formula	symmetry	theory	shear modulus (Hill average) [GPa]	Young's modulus (Hill average) [GPa]	elastic constant C11 [GPa]	elastic constant C12 [GPa]	elastic constant C13 [GPa]
BaSi<sub>4</sub>O<sub>9</sub>	P-6c2	GGA-PBEsol	75.93	192.9	230.1	74.74	92.56